Simulation summary

| formula | symmetry | experiment | theory | formation energy from the elements [eV/atom] |
|---|---|---|---|---|
| ammonium chloride | R3m | NH4Cl (sal ammoniac, Pm-3m): formation enthalpy = -75.15 kcal/mol | rev-vdW-DF2 | -0.62 |